First-principles data

## strontium orthostannate in P4₂/ncm, point defect Lu_{Sr}, 1 in 8
r²SCAN+D3(BJ)-ATM results
ΔE_sub: 0.58 eV

## Ba4SrMg3Si4 in Pm
r²SCAN results
calculated band gap: 0.23 eV

## CaCoOS in Cmc21, neutral Co interstitial, 32-atom cell
GGA-PBEsol results
remark: doubtful: the moment doesn't fit the electron count, so bands are partly filled on this k-mesh
total magnetic moment per cell: 2.59 Bohr magnetons
maximum atom-resolved spin moment: 1.788 Bohr magnetons

## Mn3Fe3PtNi in P4mm
GGA-PBEsol results
average DOS within approximately ±0.4 eV of the Fermi level: 1.257 states/eV per atom
spin polarization around the Fermi energy: -6.72 %
maximum atom-resolved spin moment: 2.060 Bohr magnetons